bulk SiGe (F-43m) in which V substitutes for 6.25% of the Si (N_V = 1.5×10²¹ cm⁻³), long-range-ordered alloy, regularly spaced neutral dopants, constrained to the pristine r2SCAN cell, no SO coupling
functional: r2SCAN meta-GGA
remark: not checked against measurements
Fermi level position below the VBM in a rigid-band model of the undoped host with the same number of holes: 0.451 eV
DOS(EF) of the pristine host under equivalent rigid-band hole doping: 5.5e+21 per eV per cm³

2H-MoSe2 (P63/mmc) with Sb on 1% of the Se sites (3.2×10²⁰ cm⁻³), bulk layered crystal, periodic array of neutral dopants, at the undoped r2SCAN+rVV10 lattice, no spin-orbit coupling
functional: TASK on r2SCAN+rVV10 geometries
remark: not checked against measurements
εv − εF: 0.169 eV
height of the conduction-band minimum (CBM) above the Fermi energy: 1.359 eV